First-principles data

At the PBEsol level, Si3Ge3N8 (R-3m, no. 166) shows an electron effective mass of 0.33 m0.
At the r2SCAN+D4 level, Rb3SbF6 (R3, no. 146) (remark: doubtful) shows an electron effective mass of 1.22 m0.